{"compound": "Cs₃Cl₂Br", "space_group": "P-6m2, hexagonal", "system": "ε_[0001] = -0.8%, uniaxial", "method": "PET-OMat-S (machine-learned potential)", "cell volume per atom [A^3/atom]": 46}